DFT results

When the band of the rock of CH3 bonded to N (mixed with the rock of CH3 bonded to C; the lower in wavenumber of 2 such; 3 modes per cell) at the reacting site before the step O-H* + (O)2Hf(NEtMe)2* → (O)3Hf(NEtMe)* + HNEtMe (earlier: Hf(NEtMe)4 binds at O-H and loses NEtMe as HNEtMe, then the grafted group loses NEtMe as HNEtMe to another O-H) on amorphous SiO2 with 4.1 OH per nm² (1.5 nm² cell) is calculated with DFT-PBEsol (remark: not checked against measurements; one small patch, and a learned potential made the glass; rough, from few k-points), the infrared intensity (per cell, summed over both in-plane directions) is 18 km/mol.